{"formula": "cubic Ir3V", "sg": "Pm-3m", "xc": "the RPA on two polymorphs (on r2SCAN's orbitals)", "energy above the other structure by the RPA [meV per atom]": 17}
{"formula": "orthorhombic GeSe", "sg": "Cmcm", "xc": "the RPA on two polymorphs (on r2SCAN's orbitals)", "energy above the other structure by the RPA [meV per atom]": 75}